Simulation summary

formula	case	theory	remark	PDOS of cation plane 7 at the Fermi level [per eV per cation]	PDOS of cation plane 8 at the Fermi level [per eV per cation]
a shorted capacitor of wurtzite Ga0.67Sc0.33N (0001) between Al-ended NiAl(001) electrodes	8 cation planes thick, ordered alloy with zigzag chains of the rarer cation, CsCl-type NiAl strained to fit the film, abrupt single-domain model, planes counted from the interface that the polarization points away from	r²SCAN+rVV10	not checked against measurements	0.0079	0.039